Simulation summary

double perovskite Sr₂InSbO₆ / PBE / cell volume per atom: 14 Å^3/atom
Rb₉K₂₈Cl₃₇ [P4̄m2] / r²SCAN / cell volume per atom: 36 Å^3/atom